{"formula": "Pb3ZnSe3Te", "sg": "Pmm2", "xc": "WC", "remark": "doubtful: the gap is so narrow that the bands may be inverted", "average electron effective mass [m_e]": 0.43}
{"formula": "Lu3O4Br", "sg": "P4/mmm", "xc": "r²SCAN", "average electron effective mass [m_e]": 0.37}
{"formula": "orthorhombic PbH3Br", "sg": "Cmc21", "case": "at 5 GPa", "xc": "r2SCAN+D3(BJ)", "average electron effective mass [m_e]": 0.28}
{"formula": "tetragonal Sr2Y2O5", "sg": "P4/mmm", "xc": "r²SCAN", "average electron effective mass [m_e]": 0.40}
{"formula": "ZnY2SiN4", "sg": "I-42m", "xc": "HSE06", "average electron effective mass [m_e]": 0.28}
{"formula": "tetragonal BeCdSiO4", "sg": "I-4", "xc": "HSE06", "average electron effective mass [m_e]": 0.43}
{"formula": "tetragonal Cu2HgTiS4", "sg": "I-42m", "case": "+0.75% uniaxial strain along [100]", "xc": "WC", "average electron effective mass [m_e]": 0.67}
{"formula": "C2H5N3O3", "sg": "Cc", "case": "at 1 GPa", "xc": "rVV10", "average electron effective mass [m_e]": 2.24}